Simulation summary

Compound  Method  E_form [eV atom⁻¹]  experiment
β-platinum(II) iodide  r2SCAN+D4  -0.1  PtI2 (phase not stated): formation enthalpy = -17 kJ/mol, or -0.0587 eV/atom (298.15 K)